We ran HSE06 on r²SCAN geometries on a Ga atom (bonded to 5 O; 2.89 Å from the defect) at interstitial H (charge +1; as a hydroxyl; nearest metals In at 2.5 Å, In at 2.6 Å, Ga at 2.9 Å, In at 3.2 Å and In at 3.5 Å) in low-density a-InGaZnO4 model with ρ = 5.53 g·cm⁻³ (remark: such values missed their lab check; a learned potential made the glass) and found that its quadrupole coupling C_Q of ⁷¹Ga is 5.9 MHz.